## amorphous phase of As2Se3, one NH3 molecule, solute at rest in its lowest-energy site in one amorphous cell, centred 2.56 Å from the nearest atom of the solute-free host, minimum solute–host separation r(N–As) = 2.50 Å
r2SCAN+rVV10 results
remark: a learned potential made the glass
7th highest guest harmonic frequency in the frozen-host approximation: 440 cm-1
8th highest guest harmonic frequency in the frozen-host approximation: 430 cm-1
9th highest guest harmonic frequency in the frozen-host approximation: 220 cm-1
10th highest guest harmonic frequency in the frozen-host approximation: 190 cm-1
11th highest guest harmonic frequency in the frozen-host approximation: 150 cm-1
12th highest guest harmonic frequency in the frozen-host approximation: 120 cm-1

## amorphous Hf2Si2O5N2, one H2O molecule, at one cell's lowest site, centred 2.22 Å from the nearest atom of the undisturbed glass, closest contact H to O 1.61 Å, at rest
r2SCAN+rVV10 results
remark: a learned potential made the glass; bonds of the glass change; for the intact gas, which may also react with the glass
harmonic vibrational frequency of the guest's highest mode with the glass atoms frozen: 3450 cm-1
harmonic wavenumber ν̃ of the 2nd highest guest mode in a rigid glass matrix: 2570 cm-1
ω_harm of the guest (3rd highest mode, fixed host): 1590 cm-1
4th highest guest harmonic frequency in the frozen-host approximation: 1100 cm-1
5th highest guest harmonic frequency in the frozen-host approximation: 830 cm-1
6th highest guest harmonic frequency in the frozen-host approximation: 680 cm-1

## amorphous phase of Ta2O5, one Kr atom, solute at rest in its lowest-energy site in one amorphous cell, centred 2.49 Å from the nearest atom of the solute-free host, minimum solute–host separation r(Kr–O) = 2.79 Å
r2SCAN+rVV10 results
remark: a learned potential made the glass
harmonic vibrational frequency of the guest's highest mode with the glass atoms frozen: 140 cm-1
harmonic wavenumber ν̃ of the 2nd highest guest mode in a rigid glass matrix: 110 cm-1
ω_harm of the guest (3rd highest mode, fixed host): 70 cm-1

## a-SiBCN containing 8 at.% H (Si28B24N54C8H10 cell), one NO molecule, at the transition state in the bottleneck of one simulation cell, centered 1.73 Å from the nearest atom of the unperturbed glass, shortest contact O···H 2.03 Å
r2SCAN+rVV10 results
remark: the glass is a bond-switching model; the search can miss sites where the gas takes an electron or reacts; for the intact gas, which may also react with the glass; what the saddle joins is unconfirmed; the barrier is only a lower bound for its path; the top is approximate, as no saddle converged
harmonic vibrational frequency of the guest's highest mode with the glass atoms frozen: 1870 cm-1
harmonic wavenumber ν̃ of the 2nd highest guest mode in a rigid glass matrix: 270 cm-1
ω_harm of the guest (3rd highest mode, fixed host): 240 cm-1
4th highest guest harmonic frequency in the frozen-host approximation: 190 cm-1
5th highest guest harmonic frequency in the frozen-host approximation: 110 cm-1

## amorphous phase of TiSi2O6, one CH4 molecule, solute at rest in its lowest-energy site in one amorphous cell, centred 2.75 Å from the nearest atom of the solute-free host, minimum solute–host separation r(H–O) = 2.48 Å
r2SCAN+rVV10 results
remark: a learned potential made the glass; bonds of the glass change; counted from a lower form of the glass
13th highest guest harmonic frequency in the frozen-host approximation: 230 cm-1
14th highest guest harmonic frequency in the frozen-host approximation: 180 cm-1
15th highest guest harmonic frequency in the frozen-host approximation: 110 cm-1

## amorphous phase of GeO2, one NH3 molecule, solute at rest in its lowest-energy site in one amorphous cell, centred 2.35 Å from the nearest atom of the solute-free host, minimum solute–host separation r(N–Ge) = 2.09 Å
r2SCAN+rVV10 results
remark: a learned potential made the glass
harmonic vibrational frequency of the guest's highest mode with the glass atoms frozen: 3510 cm-1
harmonic wavenumber ν̃ of the 2nd highest guest mode in a rigid glass matrix: 3470 cm-1
ω_harm of the guest (3rd highest mode, fixed host): 3380 cm-1
4th highest guest harmonic frequency in the frozen-host approximation: 1630 cm-1
5th highest guest harmonic frequency in the frozen-host approximation: 1610 cm-1
6th highest guest harmonic frequency in the frozen-host approximation: 1270 cm-1

## amorphous phase of LaAlO3, one N2 molecule, at the transition state in the bottleneck of one simulation cell, centered 1.47 Å from the nearest atom of the unperturbed glass, shortest contact N···O 2.46 Å
r2SCAN+rVV10 results
remark: a learned potential made the glass; bonds of the glass change; the gas only turns or shifts at the saddle; one of the path's saddles is unconfirmed, so the barrier may be too low; a lower path may be missing
harmonic vibrational frequency of the guest's highest mode with the glass atoms frozen: 2340 cm-1
harmonic wavenumber ν̃ of the 2nd highest guest mode in a rigid glass matrix: 330 cm-1
ω_harm of the guest (3rd highest mode, fixed host): 310 cm-1
4th highest guest harmonic frequency in the frozen-host approximation: 220 cm-1
5th highest guest harmonic frequency in the frozen-host approximation: 170 cm-1